Simulation summary

At the HSE06 hybrid DFT level, the Zr_Al-Si_Al associate in alpha-aluminum(III) oxide [R-3c, no. 167] (charge +1, spin 1/2, about C1 symmetry, nucleus: Si with 6 O at 1.69 to 1.91 Å, part of the defect, 3.31 Å from the atom with the most spin) (remark: this charge is never the stable one; the isotropic part lacks core polarization) shows an isotropic ²⁹Si hyperfine coupling a of -71.2 MHz and an axial ²⁹Si hyperfine coupling b (A∥ = a + 2b) of -1.81 MHz. At the HSE06 hybrid DFT level, Rh_Hf in tetragonal hafnium(IV) oxide (remark: this charge state isn't settled) shows a distance from the Rh atom to its nearest neighbour, O (charge -3) of 1.99 Å and a displacement of the Rh atom from the lattice site (charge -3) of 1.18 Å. According to r²SCAN+rVV10, ZrO2 in the polar orthorhombic Pca2_1 structure with Y replacing 3.12% and Gd replacing 3.12% of the cations, charge-balanced by vacancies on 1.56% of the O sites (stress-free, single Zr30YGdO63 special quasirandom structure, collective polarization reversal through the nonpolar tetragonal intermediate) (remark: this method missed its lab check; real films switch at far lower fields) has an intrinsic coercive field from the path's steepest slope (forward) of 7.7 MV/cm and an intrinsic coercive field from the path's steepest slope (backward) of 5.4 MV/cm. At the HSE06 hybrid DFT level, Pd on Si's site in 4H-SiC [P63mc] (4H polytype, charge +1, spin 1/2, on the hexagonal site of Si, about C3v symmetry, nucleus: Si with 4 C at 1.86 to 1.88 Å, 1.86 Å from the atom with the most spin, mean of 3 alike) (remark: the isotropic part lacks core polarization) shows a principal ²⁹Si hyperfine value (smallest in size) of 18.2 MHz, a principal ²⁹Si hyperfine value (middle in size) of 18.5 MHz and a principal ²⁹Si hyperfine value (largest in size) of 18.8 MHz. At the r²SCAN+rVV10 level, a B atom (in B2H5; bonded to 4 H and B) of the adsorbed product of the step B2H6 → H* + B2H5* (B2H6 dissociates at its B-H bond) on pristine W(110) (θ = 0.88 nm⁻²) (remark: the product may have lower forms) shows a shortest bond length B-H of 1.19 Å, a longest bond length B-H of 1.33 Å, a bond length B-B of 1.80 Å and a height above the adsorbate-free surface's top heavy atom of 3.4 Å. According to ωB97M-V/SMD//B3LYP-D4, the aqueous Ge(OGeH3)2(OH)-OGeH3 + H3PO4 reaction (Ge–O cleavage, GeO2 cluster model) (3 added explicit waters, c(etchant) = 1 mol/L, along the associative path) (remark: this method missed its lab check) has an electronic energy of the reactant complex relative to the separated reactants of -65.2 kJ/mol, an electronic energy of the first transition state relative to the separated reactants (Ge-O forms) of -46.9 kJ/mol, an electronic energy of the first intermediate relative to the separated reactants (adduct) of -51.7 kJ/mol, an electronic energy of the second transition state relative to the separated reactants (2 H transfers) of -40.5 kJ/mol, an electronic energy of the second intermediate relative to the separated reactants (adduct) of -68.4 kJ/mol and an electronic energy of the third transition state relative to the separated reactants (Ge-O breaks) of -44.7 kJ/mol. At the DFT (PBEsol) level, a single Pt adatom at a densely packed step edge of Al(100) (remark: the same calculation in r2SCAN+rVV10 missed its lab check on barriers) shows a hopping barrier on the upper terrace of 0.035 eV, a hopping barrier along the step's foot of 0.779 eV, a barrier for descending the step by a hop, from its upper edge of 2.047 eV, a Ehrlich-Schwoebel barrier by a hop (descent saddle less terrace saddle) of 0.101 eV, a barrier for descending the step by exchange, from its upper edge of 0.338 eV and a Ehrlich-Schwoebel barrier by exchange (descent saddle less terrace saddle) of -1.608 eV. According to HSE06 hybrid DFT, Ni on Ta's site in ferroelectric LiTaO3 [R3c] (with the pure elements as reservoirs) (remark: a hybrid suits this metal reservoir poorly; not checked against measurements) has a formation energy with Fermi level in mid gap of 8.03 eV, a most stable charge with Fermi level in mid gap of -3 e, a formation energy with Fermi level at valence band top (charge +3) of 7.28 eV, a formation energy with Fermi level at valence band top (charge +2) of 8.29 eV, a formation energy with Fermi level at valence band top (charge +1) of 9.49 eV and a formation energy with Fermi level at valence band top (charge -1) of 12.56 eV. According to DFT (PBEsol), orthorhombic antipolar HfO2 (space group No. 61, Pbca) containing lanthanum on 6.25% of its cation sites and charge-balancing oxygen vacancies on 1.56% of its O sites (polar-phase (001) in-plane lattice, ε∥ = -2%, this phase in its lowest-energy epitaxial orientation, single quasirandom Hf30La2O63 supercell) (remark: not checked against measurements) has a shortest edge of the pseudocubic cell of 4.943 Å, a middle edge of the pseudocubic cell of 5.154 Å and a longest edge of the pseudocubic cell of 5.258 Å. At the rev-vdW-DF2 on r²SCAN+rVV10 geometries level, the reaction P-O + HBr → P-Br + H-O of one molecule with one P-O bond in phosphosilicate glass with one P to eight Si (modelled as Si32P4O74) (at one 1.55 Å bond picked as typical, with the attacked P bonded to 4 O, and the leaving O to 1 P and 1 Si at an angle of 152° to the bond) (remark: barely checked against measurements; the glass is a bond-switching model; probably about 0.2 eV too low, to judge by coupled cluster on molecules) shows a transition-state energy (relative to the free gas and the empty glass) of 2.20 eV and an activation barrier (from the molecule's lowest state beside the bond) of 2.10 eV. According to r2SCAN meta-GGA, the Zr_Al-S_N associate in AlN (aluminium nitride) (global-minimum configuration found for each charge state) (remark: not checked against measurements) has a relaxation volume (charge +1, Fermi level at the valence band top) of 21.8 Å³, a relaxation volume (charge +1, Fermi level at the conduction band bottom) of 28.6 Å³, a slope of the formation energy with tensile biaxial strain in the (001) plane (charge +1, Fermi level at the valence band top) of -409 meV/%, a slope of the formation energy with tensile strain under uniaxial stress along [100] (charge +1, Fermi level at the valence band top, minimum over orientations) of -166 meV/% and a slope of the formation energy with tensile strain under uniaxial stress along [100] (charge +1, Fermi level at the valence band top, maximum over orientations) of -136 meV/%. According to DFT (PBEsol), polar orthorhombic ZrO2 (space group 29) with cation-site Ga at 6.25% and compensating O vacancies on 1.56% of the O sublattice (polar-phase (001) in-plane lattice, ε∥ = -2%, this phase in its lowest-energy epitaxial orientation, single quasirandom Zr30Ga2O63 supercell) (remark: not checked against measurements) has an energy relative to the polar Pca21 film of -19.7 meV per formula unit. At the r2SCAN meta-GGA level, one additional O atom incorporated in an amorphous Ru70Ta30 matrix (in one cell, at the most stable site, with nearby atoms Ta 2.02, Ta 2.07, Ta 2.09, Ru 2.27 Å away) (remark: a most stable site has a host atom moved to another place, and a lower one may have been missed; a learned potential made the glass) shows a Bader charge of O of -1.23 e, a rough partial volume of O of 6.2 Å³ and a largest displacement of a host atom (one of Ru) of 3.18 Å. According to HSE06 hybrid DFT, the Li_Zn-Al_Zn associate in InGaZnO4 (indium gallium zinc oxide) [P2/m, no. 10] (Ga and Zn ordered in rows, charge +1, spin 1/2, about C1 symmetry, nucleus: Ga with 4 O at 1.84 to 1.89 Å, 2.63 Å from the atom with the most spin) (remark: the isotropic part lacks core polarization) has a principal ⁶⁹Ga hyperfine value (smallest in size) of -40.9 MHz, a principal ⁶⁹Ga hyperfine value (middle in size) of -41.8 MHz and a principal ⁶⁹Ga hyperfine value (largest in size) of -43.3 MHz. At the HSE06 hybrid DFT level, the Si_Hf defect near the orthorhombic Hf0.5Zr0.5O2(100)/amorphous SiO2 interface (4.5 Å from interface 1 on the orthorhombic Hf0.5Zr0.5O2 side, site coordinated by 7 O) (remark: one site in one model; this method missed its lab check) shows an isotropic Si-29 hyperfine coupling of the atom with the most spin (charge state -1) of -1572.0 MHz. At the r²SCAN on HSE06 geometries level, the C_O-C_O associate in ordered Hf0.5Zr0.5O2 [Pc, no. 7] (polar orthorhombic phase, Hf and Zr in alternate (001) planes, charge -1, spin 1/2, on the O site with 2 Hf and 2 Zr at a mean 2.19 Å and the O site with 2 Hf and 2 Zr at a mean 2.19 Å, about C1 symmetry, nucleus: Zr with 6 O at 2.04 to 2.76 Å and 2 C at 2.17 to 2.21 Å, 2.21 Å from the atom with the most spin) (remark: this charge is never the stable one) shows a net spin on the atom (in its Voronoi cell) of 0.011 electrons. At the HSE06 on r²SCAN geometries level, In-site Mn at a perfect 60° dislocation with In core in InP (indium monophosphide) [F-43m, no. 216] (Burgers vector 1/2⟨110⟩, line along ⟨110⟩, glide plane (111), core structure: glide set, with a 5/7 ring and a single period, one defect per 16.7 Å of line) (remark: not checked against measurements; includes the potential of a charged line, which depends on the cell) shows a transition level above the bulk valence band (0/-1, at the core) of 0.29 eV. According to optB88-vdW on rev-vdW-DF2 geometries, an ordered monolayer of the carboxylic acid C9H18O2 (R-COOH → RCOO* + H*, R = octyl, H* on a surface anion) on bare RuO2(110) (5.1 molecules per nm², 2 per cell) (remark: not checked against measurements; r2SCAN+rVV10's magnetism here may be an artefact; noisy by about 0.05 eV) has a work function of the uncoated surface of 5.75 eV. According to r²SCAN on HSE06 geometries, the N_As-Ga_As associate in GaAs (gallium monoarsenide) (charge -1, spin 1/2, about C1 symmetry, nucleus: As with 4 Ga at 2.46 to 2.51 Å, 3.88 Å from the atom with the most spin) has a quadrupole coupling eQVzz/h of ⁷⁵As of 28.2 MHz and a net spin on the atom (in its Voronoi cell) of 0.059 electrons. At the PBE0-D3(BJ)/SMD//B3LYP-D4 level, the aqueous cleavage of the Si-H bond of Si(GeH3)3-H (a cluster model of SiGe) by HF2⁻ with NH4⁺ (3 further explicit waters, etchant at 1 mol/L, its parts already together, associative path) (remark: this method missed its lab check; no saddle was found, so a constrained structure stands in for it) shows a Gibbs energy of the first transition state relative to the separated reactants (Si-F forms and H transfer, 25 °C) of 73.8 kJ/mol. At the PBEsol + non-self-consistent spin-orbit coupling on rescaled r²SCAN geometries level, a substrate-free layer, 1.73 nm thick, parallel to the (010) plane of ZrSi2 (zirconium disilicide) [Cmcm, no. 63] (11 atomic planes, both surfaces ending in Si 2.14 Å above the adjacent Zr plane as cut) shows a density of states at the Fermi level of 0.487 states/(eV atom). At the HSE06 on r²SCAN+rVV10 geometries level, 2H-MoSe2:Ru (P63/mmc, [Ru] = 6.7×10²⁰ cm⁻³, 4.17% of Mo sites) (no SOC, bulk layered, periodic neutral dopants at the undoped r2SCAN+rVV10 lattice constants, mm2 site) (remark: not checked against measurements) shows a theoretical band gap of the undoped host of 1.387 eV. According to transition-state theory with Eckart tunneling on PBE0-D3(BJ)//ωB97X-D3(BJ), the gas-phase protolysis Pt(CH3)2(cod) + CH3SH → Pt(CH3S)(CH3)(cod) + CH4 (cod: 1,5-cyclooctadiene) (remark: the same calculation in ωB97M-V missed its lab check on rates) has a log10 of the rate constant in cm³ molecule⁻¹ s⁻¹ (100 °C, high-pressure limit) of -27.1, a log10 of the rate constant in cm³ molecule⁻¹ s⁻¹ (200 °C, high-pressure limit) of -24.6, a log10 of the rate constant in cm³ molecule⁻¹ s⁻¹ (300 °C, high-pressure limit) of -23.0 and a log10 of the rate constant in cm³ molecule⁻¹ s⁻¹ (400 °C, high-pressure limit) of -21.8. At the optB88-vdW//rev-vdW-DF2 level, Al(CH2CHCH2)(CH3)* → Al(CH2CHCH2)* + CH3* on Al-terminated NiAl(100) (remark: the same calculation in rev-vdW-DF2 missed its lab check) shows an activation barrier from the adsorbed reactant of 0.49 eV. According to transition-state theory on RPBE with r²SCAN+rVV10's prefactor, one Ni adatom at the triangular-microfaceted B step of the Au(111) surface (remark: the same calculation in r2SCAN+rVV10 missed its lab check on barriers; the adatom is metastable, as it's lower once it enters or rearranges the surface; the prefactor is assumed, and may be tenfold off; only a scale, as the barrier is under 3 kT) has a rate per path of descending the step by exchange (250 °C) of 1e+11 s⁻¹ and a rate per path of descending the step by exchange (400 °C) of 1.9e+11 s⁻¹. At the G0W0@ωB97X-D3(BJ)//ωB97X-D3(BJ) level, gaseous GeEt (name: ethylgermanium) (remark: not checked against measurements) shows a binding energy of occupied level 7 (counted from the highest, with levels of like energy grouped) of 14.2 eV, a binding energy of occupied level 8 (counted from the highest, with levels of like energy grouped) of 15.3 eV, a binding energy of occupied level 9 (counted from the highest, with levels of like energy grouped) of 15.4 eV, a binding energy of occupied level 10 (counted from the highest, with levels of like energy grouped) of 15.9 eV, a binding energy of occupied level 11 (counted from the highest, with levels of like energy grouped) of 20.4 eV and a binding energy of occupied level 12 (counted from the highest, with levels of like energy grouped) of 24.1 eV. At the r2SCAN meta-GGA level, a free-standing 2.98 nm thick (001) film of TiSi2 [Fddd] (with a the shortest axis and c the longest, 14 atomic layers, with 5.1 H atoms/nm² adsorbed in an ordered layer on the top face) shows a density of states at the Fermi level (per atom of the conductor) of 0.386 states/(eV atom). At the HSE06-D3(BJ)//r²SCAN+rVV10 level, the reaction Cd(py)* + 2 F* → Cd vacancy + CdF2(py)(g) (py = pyridine) at a top Cd atom (originally bonded to 7 F) on CdF2 surface with (111) orientation (lateral cell area of 1.50 nm²) (remark: not checked against measurements) shows a desorption energy of the etch product of 4.31 eV. According to r²SCAN on r²SCAN+rVV10 geometries, a Fe atom (in FeHO; bonded to O, and to 2 O of the surface) of the adsorbed product of the step O-Fe(C5H5)* + H2O → O-Fe(OH)* + CpH (earlier: FeCp2 binds at O-H and loses Cp as CpH) on SiO2(101) (α-cristobalite, single SiOH: 4.9 nm⁻²) (θ = 0.61 nm⁻²) (remark: the product may have lower forms) has a Bader charge of Fe (ground state) of 1.37 e and a local spin moment of Fe (ground state) of 3.49 μB. At the PW6B95-D3(BJ)//ωB97X-D3(BJ) level, the pre-reaction complex of the gas-phase protolysis In(CH3)F2 + HF → InF3 + CH4 (singlet state) (remark: not checked against measurements) shows an enthalpy at 298 K relative to the separated reactants of -57.2 kJ/mol. At the RPBE ΔSCF on r²SCAN+rVV10 geometries level, a Cr atom (bonded to 6 C) of intact adsorbed Cr(CO)6 on bare Mo(110) (coverage 0.89 per nm²) (remark: its lab check passed, but had no case like this; its calibration, in a metal, may not carry over; less sure for a transition metal in a compound) shows a core-level Cr 2p3/2 binding energy (from the Fermi level, calibrated to one measured line) of 574.40 eV. At the r²SCAN+rVV10 level, the reaction O(surface) + Br2(g) → 2 Br(surface) + 1/2 O2(g) on initially bare (110)-oriented rutile SnO2 after replacement of 4.7 × 10¹⁴ O atoms/cm² with 2 Br per atom removed (lateral cell area of 1.29 nm²) (remark: not checked against measurements; sensitive to the slab's thickness) shows a mean reaction energy (from zero up to this coverage) of -0.15 eV.